Simulation summary

Al5N2P2Sb (#160)
functional: PBEsol
lowest optical phonon at the zone centre (negative if imaginary): 40.82 cm⁻¹

As2SeTe2 (#11)
functional: r2SCAN
calculated band gap: 0.00 eV
experiment: As2SeTe2 (amorphous): optical gap 0.83 eV (298 K, glass; edge at 15% transmission, 0.178 cm thick (absorption about 8 cm-1), optical transmission)

Cd4CsP3 (#123)
functional: r2SCAN
electron effective mass: 0.26 m_e

Mo2S8TaW (#156)
functional: LDA
density of states within about 0.4 eV of the Fermi level: 0.185 states/eV per atom